First-principles data

## wurtzite gallium nitride in #186, nearest-neighbor Be(i)–B(Ga) pair, charge +2, Cs symmetry, local vibrational mode: the 7th highest of 13, mostly of atoms other than the defect's B and Be, in a phonon gap
DFT-r2SCAN results
fraction of the mode's kinetic energy on one N atom 1.80 Å from the defect Be atom: 0.42
fraction of the mode's kinetic energy on one N atom 1.46 Å from the defect B atom: 0.24
fraction of the mode's kinetic energy on one N atom 1.56 Å from the defect B atom: 0.04
fraction of the mode's kinetic energy on one N atom 1.64 Å from the defect Be atom: 0.04
fractional contribution of the defect's boron atom to the kinetic energy of the mode: 0.04
fractional contribution of the defect's beryllium atom to the kinetic energy of the mode: 0.03